Computed values

formula; space group; system; method; remark; result; measured
Pd5In2Cu; #139; -; r2SCAN; -; "crystallographic density Dx 10.95 g/cm3; average nearest-neighbor distance ⟨dNN⟩ 2.780 Å; lattice parameter a 5.736 Å; c-axis length 7.608 Å; average distance from the In site to its 12 nearest neighbors 2.810 Å"; -
Ge4SnSSe4; #160; ε_[1-100] = +0.75%, uniaxial; PBEsol; without LO-TO splitting; highest phonon wavenumber at q = 0 (without LO–TO splitting) 230 cm⁻¹; -
Ca2ScTaO6; #87; -; WC; doubtful: it includes the strain energy of another functional's geometry; enthalpy of formation -3.2 eV per atom; -
titanium orthosilicate; #13; -; r2SCAN; -; enthalpy of formation -3.1 eV per atom; -
zinc carbodiimide; #166; -; PBEsol; -; "relative permittivity εr (electronic contribution, averaged over directions) 5.012; direction-averaged n(0) 2.239"; -
LaAlS2; #31; -; mBEEF; doubtful; directionally averaged hole effective mass (harmonic mean) 0.949 m_e; -
zincblende beryllium telluride; -; -; r2SCAN+D3(BJ); -; theoretical direct gap Eg,dir 4.019 eV; smallest direct gap = 4.1 eV (zinc blende, 300 K, optical reflection)
Ga3Al3P4As2; P3m1; -; PET-OMat-S (machine-learned potential); -; cell volume per atom 22 Å³ per atom; -
scandium orthotantalate; #12; -; MACE-MPA-0 (machine-learned potential); without LO-TO splitting; highest phonon wavenumber at q = 0 (without LO–TO splitting) 827 cm⁻¹; -
CaAg2GeS4; #23; ε_[100] = +1.5%, uniaxial; HSE06; -; cell volume per atom 22 Å³ per atom; -
CaScPO; #51; -; HSE06; -; highest zone-center phonon frequency of the computed cell 542.3 cm⁻¹; -
Pb4HgSe2Te3; #160; -; GFN1-xTB (tight binding); -; softest optical mode frequency at q = 0 (negative if unstable) 43.96 cm⁻¹; -
PdPtAuCu2; Cm; at 5 GPa; r2SCAN; -; density of states within about 0.2 eV of the Fermi energy 0.384 states/eV per atom; -
ZrReSi; P-62m; -; r2SCAN; -; "phonon-limited basal-plane resistivity at room temperature 75.62 μΩ-cm; 300 K lattice-scattering resistivity along c 26.57 μΩ-cm; EPC constant λ 0.202; electronic mean free path at room temperature 8.648 nm"; -
SiGe; #187; strained +2.4% in shear between [0001] and [11-20]; PET-OMat-S (machine-learned potential); -; softest optical mode frequency at q = 0 (negative if unstable) 66.10 cm⁻¹; -
Ca2AgIn; P4/mmm; -; HSE06; -; cell volume per atom 28 Å³ per atom; -
MoAl; P4/mmm; -; r2SCAN; -; cell volume per atom 15 Å³ per atom; -
NiCu2Sn2; #187; -; HSE12; -; theoretical VBM–CBM gap 0.0 eV; -
Sr2CrNbO6; C2/m; at 2 GPa; MACE-MPA-0 (machine-learned potential); not the ground state; cell volume per atom 13 Å³ per atom; -
In2CuGa3O6; #12; -; r2SCAN; -; cell volume per atom 12 Å³ per atom; -
AlBN2; #156; -; PBEsol; without LO-TO splitting; highest phonon wavenumber at q = 0 (without LO–TO splitting) 1020 cm⁻¹; -
VFeF6; #148; under biaxial strain of -2% in the (0001) plane; optB88-vdW; -; "density of states within about 0.2 eV of the Fermi energy 0.653 states/eV per atom; spin polarization around the Fermi energy -100 %; largest local spin magnetic moment μ_spin 3.857 Bohr magnetons"; -
CdHg2ZnTe3S; #8; -; HSE06; -; theoretical VBM–CBM gap 0.7 eV; -
SnPtS3Se; #8; -; MACE-MPA-0+D3(BJ) (machine-learned potential); -; B0 52 GPa; -
K3HCl2; #164; ε_[11-20] = -0.75%, uniaxial; M05; -; theoretical VBM–CBM gap 5.6 eV; -
ZrNbC; #160; -; LDA; -; "density of states within about 0.2 eV of the Fermi energy 0.664 states/eV per atom; mean Fermi velocity ⟨vF⟩ 3.833 10⁵ m/s"; -
NbCo4Al; #216; ε_[001] = +1.5%, uniaxial; SG4; -; cell volume per atom 12 Å³ per atom; -
K2InBr5; C2; -; r2SCAN; -; "crystallographic density Dx 3.052 g/cm3; average nearest-neighbor distance ⟨dNN⟩ 2.790 Å; lattice parameter b 6.657 Å; c-axis length 8.385 Å; angle between the a and c axes of the conventional cell 123.9 deg; average distance from the In site to its 5 nearest neighbors 2.634 Å"; -
ThCr2Si2-type SrCo2Si2; I4/mmm; -0.5% biaxial strain in the (001) plane; r2SCAN; without LO-TO splitting; highest phonon wavenumber at q = 0 (without LO–TO splitting) 407 cm⁻¹; -
ZnY2ScN; P4/mmm; -; vdW-DF2; -; theoretical VBM–CBM gap 0.0 eV; -
Ti6PdIn; #200; -; PBEsol; -; enthalpy of formation -0.3 eV per atom; -
La4Ti3O12; #148; -; r2SCAN; without LO-TO splitting; highest phonon wavenumber at q = 0 (without LO–TO splitting) 756 cm⁻¹; -